Simulation summary

compound & symmetry & functional & E$_{form}$ [eV/atom] \\
\hline
NbRu$_{3}$O$_{8}$ & R$\bar{3}$, No. 148 & MACE-MPA-0 (machine-learned potential) & -1.43 \\
ScVNi$_{2}$ & P4/mmm, No. 123 & SevenNet-l3i5 (machine-learned potential) & -0.30 \\